Crystal	Symmetry	Functional	Remark	Energy of mixing from V5PtC2 and Mn5PtC2 in the Immm structure [meV/atom]
Mn$_{4}$VPtC$_{2}$	Immm, no. 71	PBEsol	doubtful: the cell and its end members may not have kept one structure	-61.23
Mn3V2PtC2	Cm	AM05	doubtful: it includes the strain energy of another functional's geometry	-78.17